First-principles data

[DFT-r2SCAN] PtNiLa2P2 (P-6m2): density of electronic states at ε_F = 0.33 per eV per atom
[DFT-r2SCAN] shandite-type In2Ni3Se2 (remark: metallic, and in good metals electrons carry most of the heat): κ_e (Wiedemann–Franz, 300 K) = 20 W m⁻¹ K⁻¹, B/G = 2.31, longitudinal acoustic velocity = 4.03 km s⁻¹, transverse acoustic velocity = 2.11 km s⁻¹, average sound velocity = 2.36 km s⁻¹, characteristic Debye temperature Θ = 273 K, glass limit of κ_lat = 0.69 W m⁻¹ K⁻¹
[DFT-r2SCAN] GaRh2Th (P63/mmc): average Bader charge of Th = 1.75 e, average Bader charge of Rh = -0.98 e, average Bader charge of Ga = 0.21 e
[DFT-r2SCAN] PaLiF6 (R-3): formation enthalpy = -3.84 eV per atom